Computed values

crystal & symmetry & case & method & result & experiment \\
\hline
MnPd2Li & Fm-3m & on the lattice of MnPd2Ga & LDA (VWN) & magnetic moment per atom 1.12 Bohr magnetons per atom & - \\
AgCuHgSnSe4 & Ama2 & - & LDA & DOS near E_F (about ±0.4 eV) 0.334 states/eV per atom; energy difference ΔE with respect to the I-4 ordered configuration 43.33 meV/atom & - \\
Ir2Rh4Al3Ga3 & Pmmm & +2.4% uniaxial strain along [100] & HSE12 & energy difference ΔE with respect to the unstrained lattice 6.430 meV/atom; tension-positive uniaxial stress 4.996 GPa & - \\
PrTeCl & P4/nmm & - & PBEsol+SOC & computed E_gap 0.00 eV & - \\
NaCl-type CdSe & - & +5.4% shear deformation between [110] and [001] & r2SCAN & computed E_gap 0.00 eV & unstrained CdSe (hexagonal, P63mc): band gap = 1.75 eV (293 K) \\
W2MoSe6 & P-6m2 & - & DD-RSH-CAM & computed E_g (direct) 1.766 eV & - \\
Ga2BPAs2 & Imm2 & +2% biaxial strain in the (001) plane & HSE06 & lattice constant a 3.761 Å; b 11.47 Å; lattice parameter c 5.290 Å; crystallographic density D_x 4.819 g cm⁻³; mean NN distance 2.199 Å; minimum first-shell distance around B 2.095 Å & - \\
Ti5Ga2N3 & R-3m & at 4 GPa & PBEsol & DOS near E_F (about ±0.2 eV) 0.501 states/eV per atom & - \\